{"compound": "Na2S", "system": "(111) film, about 11 Å thick, with K for the outermost Na", "method": "BLYP", "E_vac − E_VBM [eV]": 1.7}
{"compound": "(001) rocksalt lutetium monosulfide surface", "system": "5.3 Å thick film", "method": "DFT-PBEsol", "remark": "doubtful: the k-mesh, or the interpolation on it, may be too coarse", "D(E) averaged from about 0.2 eV below to about 0.2 eV above EF [states/eV per atom]": 0.365}
{"compound": "B2CoFe2Ni", "space_group": "Fmm2", "method": "DFT-PBE", "D(E) averaged from about 0.2 eV below to about 0.2 eV above EF [states/eV per atom]": 0.930, "spin polarisation near the Fermi level [%]": -35.59, "largest on-site spin moment [μB]": 1.899}
{"compound": "(100) AlCuRu2 surface", "space_group": "Pmn21", "system": "8.6 Å thick film", "method": "DFT-PBE", "remark": "doubtful: it includes the strain energy of another functional's geometry", "specific surface energy [J m⁻²]": 1.6}